Simulation summary

[r²SCAN+rVV10] amorphous-phase TiSi2O6, one Cl2 molecule (remark: not checked against measurements; a learned potential made the glass; for the intact gas, which may also react with the glass; in some cells counted from a lower form of the glass, or a lower path may be missing): activation energy for permeation, from the gas phase to the top of the easiest path through the glass (median of 5 cells) = 1.77 eV, zero-point-corrected permeation barrier (maximum along the most favorable pathway through the glass, referenced to the isolated gas-phase species, median of 5 simulation cells) = 1.82 eV, median of ETS − E_min for diffusion over 5 cells (TS: highest point of the easiest path through the glass, min: lowest-energy site) = 2.34 eV, ZPVE-corrected diffusion energy barrier (top of the easiest percolation path through the glass, lowest-energy site taken as zero, median over 5 cells) = 2.36 eV